Simulation summary

Calculations on a single gas-phase pair of neutral Sr and Tc atoms (lowest electronic state found, relative to the separate atoms) with scalar-relativistic CCSD(T) (remark: not checked against measurements; less sure, as one determinant describes the pair poorly) yield a pair potential V(r) at r = 2 Å of 1.744 eV and a pair potential V(r) at r = 2.2 Å of 0.546 eV.
With rev-vdW-DF2//r2SCAN+rVV10, we obtain for the reaction O(g) → O(surface) on tungsten (110) surface, bare before adsorption, with 28.3 × 10¹⁴ O atoms/cm² adsorbed (0.85 nm² cell) (remark: r2SCAN+rVV10 missed its lab check; a rebuilt layer, which a real surface needn't reach) a cumulative average reaction energy up to this coverage, starting from zero of -6.46 eV.